First-principles data

Al3CaZn [I4mm]
functional: DFT (r2SCAN)
mean interband ε2 from 800 to 2500 nm: 25

BaGa2Ge2Sr2 [Immm]
functional: DFT (r2SCAN)
electrons per atom (filled shells, Ge 4s): 1.5
band centre from the Fermi level (filled shells, Ge 4s): -8.15 eV
electrons per atom (filled shells, Ge 4p): 3.7
band centre from the Fermi level (filled shells, Ge 4p): -1.87 eV

Au6Mg5Zn [Immm]
functional: DFT (r2SCAN)
interband ε2 (3 eV): 2.9
interband ε2 (5 eV): 2.8

B8La9Na3O27 [P-62m]
functional: DFT (r2SCAN)
bulk modulus: 118 GPa